Simulation summary

1. 2H-MoS2 (P63/mmc) with V on 4.17% of the Mo sites (7.7×10²⁰ cm⁻³), bulk layered crystal, periodic array of neutral dopants, at the undoped r2SCAN+rVV10 lattice, no spin-orbit coupling: HSE06 on r2SCAN+rVV10 geometries (remark: this method missed its lab check) calculated change in Eg on adding as many holes to the undoped host in jellium -0.056 eV, Drude effective mass of the pure host with as many valence-band holes on a homogeneous negative background 0.774 m0, unscreened plasma energy of the pristine host with as many holes and a uniform compensating background charge 1.17 eV
2. heavily doped InGaZnO4 (R3m) in which 3.1×10²¹ germanium atoms per cm³ replace 25% of the gallium atoms, Ga/Zn layer-ordered crystal, periodic neutral dopants, pristine r2SCAN cell, no SOC: LAK on r2SCAN geometries (remark: the same calculation in HSE06 missed its lab check) calculated electron-induced band gap change in the pristine host (jellium model, equal carrier density) 0.034 eV, optical band gap widening (undoped host, same electron concentration, jellium background) 2.003 eV, electron optical effective mass (undoped host, same electron concentration, jellium background) 0.644 m0, unscreened Drude plasma energy with the dopants replaced by jellium at the same free-electron density 2.56 eV
3. Nb-doped 2H-MoSe2 (P63/mmc) with 4.17% of Mo sites substituted (6.7×10²⁰ cm⁻³), layered bulk crystal, periodic neutral dopants, pristine r2SCAN+rVV10 cell, no SOC: LAK on r2SCAN+rVV10 geometries (remark: the same calculation in HSE06 missed its lab check) calculated change in Eg on adding as many holes to the undoped host in jellium 0.002 eV
4. Zr-doped β-Ga2O3 (C2/m, 4.17% of Ga sites substituted, 1.6×10²¹ cm⁻³), periodic supercell, dopant charge state q = 0, site next to 6 O, undoped r2SCAN cell parameters, site point group m, SOC not included: LAK on r2SCAN geometries (remark: the same calculation in HSE06 missed its lab check) calculated electron-induced band gap change in the pristine host (jellium model, equal carrier density) -0.009 eV, optical band gap widening (undoped host, same electron concentration, jellium background) 1.345 eV, electron optical effective mass (undoped host, same electron concentration, jellium background) 0.482 m0, unscreened Drude plasma energy with the dopants replaced by jellium at the same free-electron density 2.13 eV
5. Te-doped GaN (P63mc, 2.08% of N sites substituted, 9.2×10²⁰ cm⁻³), neutral dopants in a periodic supercell, undoped r2SCAN lattice parameters, without SOC: LAK on r2SCAN geometries (remark: the same calculation in HSE06 missed its lab check) calculated electron-induced band gap change in the pristine host (jellium model, equal carrier density) -0.016 eV, optical band gap widening (undoped host, same electron concentration, jellium background) 1.277 eV, electron optical effective mass (undoped host, same electron concentration, jellium background) 0.419 m0, unscreened Drude plasma energy with the dopants replaced by jellium at the same free-electron density 1.74 eV
6. W-doped SnO2 (P42/mnm, 2.08% of Sn sites substituted, 5.7×10²⁰ cm⁻³), neutral dopants in a periodic supercell, undoped r2SCAN lattice parameters, without SOC: LAK on r2SCAN geometries (remark: the same calculation in HSE06 missed its lab check) calculated electron-induced band gap change in the pristine host (jellium model, equal carrier density) -0.001 eV, optical band gap widening (undoped host, same electron concentration, jellium background) 0.991 eV, electron optical effective mass (undoped host, same electron concentration, jellium background) 0.350 m0, unscreened Drude plasma energy with the dopants replaced by jellium at the same free-electron density 1.50 eV
7. 3C-SiC crystal (F-43m) with 1.8×10²¹ antimony atoms per cubic centimeter incorporated on 3.7% of its silicon sites, neutral dopants in a periodic supercell, undoped r2SCAN lattice parameters, without SOC: LAK on r2SCAN geometries (remark: the same calculation in HSE06 missed its lab check) calculated electron-induced band gap change in the pristine host (jellium model, equal carrier density) -0.060 eV, electron optical effective mass (undoped host, same electron concentration, jellium background) 0.385 m0, unscreened Drude plasma energy with the dopants replaced by jellium at the same free-electron density 2.53 eV
8. heavily doped InGaZnO4 (R3m) in which 1.4×10²¹ hafnium atoms per cm³ replace 11.1% of the zinc atoms, Ga/Zn layer-ordered crystal, periodic neutral dopants, pristine r2SCAN cell, no SOC: TASK on r2SCAN geometries (remark: the same calculation in HSE06 missed its lab check) calculated electron-induced band gap change in the pristine host (jellium model, equal carrier density) -0.064 eV, optical band gap widening (undoped host, same electron concentration, jellium background) 1.755 eV, electron optical effective mass (undoped host, same electron concentration, jellium background) 0.624 m0, unscreened Drude plasma energy with the dopants replaced by jellium at the same free-electron density 2.45 eV
9. InP (F-43m) with S on 1.56% of the P sites (3.1×10²⁰ cm⁻³), periodic array of neutral dopants, at the undoped r2SCAN+rVV10 lattice, no spin-orbit coupling: LAK on r2SCAN geometries (remark: the same calculation in HSE06 missed its lab check) calculated electron-induced band gap change in the pristine host (jellium model, equal carrier density) -0.003 eV
10. Si3Ge:B (P-4m2, [B] = 7.5×10²⁰ cm⁻³, 2.08% of Si sites), ordered alloy, periodic array of neutral dopants, site beside 4 Si, at the undoped r2SCAN lattice, site symmetry -42m, no spin-orbit coupling: HSE06 on r2SCAN geometries (remark: this method missed its lab check; another form is close in energy, and other methods may prefer it) calculated change in Eg on adding as many holes to the undoped host in jellium -0.022 eV, Drude effective mass of the pure host with as many valence-band holes on a homogeneous negative background 0.343 m0, unscreened plasma energy of the pristine host with as many holes and a uniform compensating background charge 1.74 eV
11. 2H-WS2 (space group P63/mmc) doped with 2.3×10²¹ cm⁻³ niobium occupying 12.5% of the tungsten sites, layered bulk crystal, periodic neutral dopants, pristine r2SCAN+rVV10 cell, no SOC: TASK on r2SCAN+rVV10 geometries (remark: the same calculation in HSE06 missed its lab check) calculated change in Eg on adding as many holes to the undoped host in jellium 0.011 eV, Drude effective mass of the pure host with as many valence-band holes on a homogeneous negative background 0.839 m0, unscreened plasma energy of the pristine host with as many holes and a uniform compensating background charge 1.94 eV
12. F-43m SiGe containing 3.7×10²⁰ cm⁻³ of B_Ge defects (1.56% of Ge sites), ordered alloy, neutral dopants in a periodic supercell, undoped r2SCAN lattice parameters, without SOC: LAK on r2SCAN geometries (remark: the same calculation in HSE06 missed its lab check) calculated change in Eg on adding as many holes to the undoped host in jellium 0.007 eV, Drude effective mass of the pure host with as many valence-band holes on a homogeneous negative background 0.314 m0, unscreened plasma energy of the pristine host with as many holes and a uniform compensating background charge 1.27 eV
13. 4H polytype of SiC (P6₃mc) with antimony substituted for 2.08% of its silicon atoms (1.0×10²¹ dopants per cm³), charge-neutral periodic doping, hexagonal site bonded to 4 carbon atoms, cell fixed to the undoped r2SCAN lattice, dopant site symmetry 3m, no spin-orbit interaction: HSE06 on r2SCAN geometries (remark: this method missed its lab check; another form is close in energy, and other methods may prefer it) calculated electron-induced band gap change in the pristine host (jellium model, equal carrier density) -0.034 eV, electron optical effective mass (undoped host, same electron concentration, jellium background) 0.416 m0, unscreened Drude plasma energy with the dopants replaced by jellium at the same free-electron density 1.83 eV
14. P-4m2 Si3Ge with 6.25% of the Ge atoms replaced by P (7.5×10²⁰ cm⁻³), ordered alloy, neutral dopants in a periodic supercell, undoped r2SCAN lattice parameters, without SOC: TASK on r2SCAN geometries (remark: the same calculation in HSE06 missed its lab check) calculated electron-induced band gap change in the pristine host (jellium model, equal carrier density) -0.025 eV
15. hexagonal SiC (4H, P6₃mc) containing 3.8×10²⁰ As atoms/cm³ in place of 0.781% of the C atoms, charge-neutral periodic doping, hexagonal site bonded to 4 silicon atoms, cell fixed to the undoped r2SCAN lattice, dopant site symmetry 3m, no spin-orbit interaction: LAK on r2SCAN geometries (remark: the same calculation in HSE06 missed its lab check; another form is close in energy, and other methods may prefer it) calculated electron-induced band gap change in the pristine host (jellium model, equal carrier density) -0.009 eV, electron optical effective mass (undoped host, same electron concentration, jellium background) 0.421 m0, unscreened Drude plasma energy with the dopants replaced by jellium at the same free-electron density 1.11 eV
16. 2H-MoS2 (space group P63/mmc) doped with 2.3×10²¹ cm⁻³ arsenic occupying 6.25% of the sulfur sites, layered bulk crystal, periodic neutral dopants, pristine r2SCAN+rVV10 cell, no SOC: r2SCAN on r2SCAN+rVV10 geometries (remark: the same calculation in HSE06 missed its lab check) calculated change in Eg on adding as many holes to the undoped host in jellium 0.022 eV, Drude effective mass of the pure host with as many valence-band holes on a homogeneous negative background 0.977 m0, unscreened plasma energy of the pristine host with as many holes and a uniform compensating background charge 1.80 eV